DFT results

Bi2 S2 Se1 (R-3m, rhombohedral), under uniaxial strain of +1.6% in the [1-100] direction
functional: rVV10
strain energy: 1.343 meV atom⁻¹
uniaxial stress (+ tensile, − compressive): 0.980 GPa

Be2 Cd1 S5 Zn2 (R3m, rhombohedral)
functional: PET-OMAD-S (machine-learned potential)
volume: 18.1 Å³/atom